Calculated properties

- Nb$_5$WMn$_4$ (space group P4/mmm), (110)-oriented surface, 8.7 Å thick layer: optB88-vdW (remark: doubtful) E$_{vac}$ − E$_F$ 4.20 eV
- NiV$_2$Se$_4$ (space group C2/m), (010)-oriented surface, 6.7 Å thick layer: HISS E$_{vac}$ − E$_F$ 5.31 eV
- Hf$_2$PdAu$_3$ (space group P4mm), (110)-oriented surface, 4.9 Å thick layer: r2SCAN E$_{vac}$ − E$_F$ 4.53 eV
- Ti$_5$Mo$_3$ (space group P4/mmm), (110)-oriented surface, 11.2 Å thick layer: vdW-DF3-opt2 E$_{vac}$ − E$_F$ 4.73 eV